Simulation summary

Task: estimate the DFT (r2SCAN) result for CaAu2 in Imma.
Answer: width of the hyperbolic range of photon energy 0.00 eV, chroma C* 7, lightness L* 79, redness a* -7, yellowness b* 1 and least plasma energy over polarisations 4.58 eV